Simulation summary

Task: estimate the r2SCAN result for rock-salt silver bromide.
Answer: electronic permittivity by r2SCAN 5.22
Experiment gives AgBr (Fm-3m) an electronic permittivity of 4.5.

Task: estimate the PBE result for MgTmLa₂ in No. 123.
Answer: density 6.07 g/cm³, energy above competing phases 70 meV/atom and states at Fermi level 1.39 per eV per atom

Task: estimate the r2SCAN result for BeLiBO₃ in No. 4.
Answer: energy of formation -2.70 eV per atom

Q: What does r2SCAN give for LiMnTe2 in P3m1 (remark: the magnetic order is undecided)?
A: The net moment is 1.03 μB per atom.

Task: estimate the optB86b-vdW result for tin monoxide (SnO) in No. 29.
Answer: calculated band gap 1.72 eV
In the lab, SnO (P4/nmm) shows a band gap of 0.7 eV.

Task: estimate the PBE result for Al₂HgO₄ in No. 227.
Answer: energy of formation -2.12 eV per atom

Task: estimate the PBE result for potassium nitrate (KNO₃) in No. 108.
Answer: density 2.20 g/cm³, energy above competing phases 25 meV/atom and cohesive energy 4.09 eV/atom
When KNO3 (Pnma) is measured, the cohesive energy is 1804.1 kJ/mol (enthalpy of atomisation at 298 K). When KNO3 (orthorhombic, Pnma) is measured, the density is 2.109 g/cm³ (289 K).

Q: What does r2SCAN give for TlLi₂ in No. 191?
A: The net moment is 0.00 μB per atom.

Q: What does PBE give for Mg₂Tb₂Ca in No. 139 (remark: 4f moments left out)?
A: The net moment is 0.00 μB per atom.

Task: estimate the r2SCAN result for AlNa₅Si₂O₈ in No. 5.
Answer: density 2.73 g/cm³, energy above competing phases 42 meV/atom and cohesive energy 5.14 eV/atom

Task: estimate the r2SCAN result for ilmenite-type NiMnO3 in R-3.
Answer: density 5.77 g/cm³, energy above competing phases -54 meV/atom and cohesive energy 5.03 eV/atom

Q: What does r2SCAN give for Mn₂YP₂ in No. 139?
A: The density is 5.38 g/cm³, the energy above competing phases is 152 meV/atom, the cohesive energy is 4.40 eV/atom and the states at Fermi level is 0.54 per eV per atom.

Q: What does r2SCAN give for strontium metaborate (SrB₂O₄) in No. 15?
A: The density is 3.35 g/cm³ and the cohesive energy is 6.56 eV/atom.

Task: estimate the PBE result for Sc2TiVSi2 in P-4m2.
Answer: net moment 0.00 μB per atom

Task: estimate the r²SCAN+rVV10 result for Th₂Te in No. 129.
Answer: volume 30.4 Å³ per atom

Q: What does r²SCAN+U give for TiCrF₇ in No. 74?
A: The calculated least direct gap is 3.48 eV.

Task: estimate the r²SCAN+U result for NiAg₃Cl₈ in No. 147.
Answer: net moment 0.00 μB per atom

Task: estimate the r²SCAN+U result for MoNi₂O₄ in No. 65.
Answer: calculated band gap 1.35 eV

Q: What does PBEsol+U+V (U and V by linear response) give for CrAs₂O₇ in No. 1 (element: Cr)?
A: The largest moment of an atom by PBEsol+U+V is 1.77 μB.

Q: What does r²SCANh give for TiBeLu₂O₆ in No. 7?
A: The energy of formation is -3.44 eV per atom.

Q: What does PBE give for BaSiN₂ in No. 64?
A: The energy of formation is -1.13 eV per atom.

Task: estimate the r²SCAN+U result for WCrO₄ in No. 65.
Answer: volume 10.7 Å³ per atom

Task: estimate the r2SCAN result for MgClO₆ in No. 22 (remark: the magnetic order is undecided).
Answer: largest atomic moment 0.33 μB, magnetisation 0.13 T and lead of parallel spins over the best other order 0.0 meV per magnetic atom

Task: estimate the r2SCAN result for CoTcReP in No. 82.
Answer: density 12.42 g/cm³, energy above competing phases 144 meV/atom, cohesive energy 5.74 eV/atom and states at Fermi level 0.58 per eV per atom